Calculations on cubic Mn [P4_132, #213] with DFT-r2SCAN yield a density of states within about 0.4 eV of the Fermi level of 1.404 states/eV per atom.
With MS2, we obtain for rhombohedral Lu2Zn17 [R-3m, #166] a density of states within about 0.4 eV of the Fermi level of 0.240 states/eV per atom.
With DFT-r2SCAN, we obtain for orthorhombic Hg2NaAlAs2 [Ibam, #72] (same cell size and shape as K2NaAlAs2) a density of states within about 0.4 eV of the Fermi level of 0.338 states/eV per atom.
With DFT-PBE, we obtain for rhombohedral NbRu11 [R32, #155] a density of states within about 0.4 eV of the Fermi level of 0.958 states/eV per atom.
With GFN1-xTB (tight binding), we obtain for orthorhombic Mo3ReS8 [Pmm2, #25] (+1.5% axial strain in the [010] direction) (remark: doubtful: it relaxed to a cell whose proportions differ from the given one's by over 8%) a density of states within about 0.4 eV of the Fermi level of 0.229 states/eV per atom, an energy relative to the unstrained cell of 0.886 meV/atom and a uniaxial stress, positive in tension of 1.049 GPa.
With DFT-r2SCAN, we obtain for tetragonal TiRuO4 [P-42_1m, #113] (under biaxial strain of +1% in the (100) plane) a density of states within about 0.4 eV of the Fermi level of 0.489 states/eV per atom, an energy relative to the unstrained cell of 1.409 meV/atom and a mean in-plane stress, positive in tension of 2.321 GPa.
Calculations on monoclinic Ni5Ge3 [C2/c, #15] (under 20 GPa) with DFT (LDA) yield a density of states within about 0.4 eV of the Fermi level of 0.482 states/eV per atom.
Calculations on orthorhombic HfWV2O8 [Cmmm, #65] (without spin polarization) with DFT-PBE yield a density of states within about 0.4 eV of the Fermi level of 0.784 states/eV per atom and an energy relative to the ferromagnetic start of 346.3 meV per V atom.
Calculations on orthorhombic HfMoSi [Pnma, #62] ([100]–[010] shear strain: +3.38%) with DFT (LDA) yield a density of states within about 0.4 eV of the Fermi level of 0.439 states/eV per atom.
With SCAN, we obtain for orthorhombic WMoSi4 [Cmme, #67] a density of states within about 0.4 eV of the Fermi level of 0.088 states/eV per atom.
Calculations on monoclinic Hf3Nb3C2N4 [C2/m, #12] with DFT-r2SCAN yield a density of states within about 0.4 eV of the Fermi level of 0.333 states/eV per atom.
Calculations on Nb8As3P5 [Cm] (+3% biaxial strain in the (001) plane) with DFT-r2SCAN (remark: doubtful: the average over energy may be far from the value at the Fermi level itself, and can even change the other way) yield a density of states within about 0.4 eV of the Fermi level of 0.264 states/eV per atom.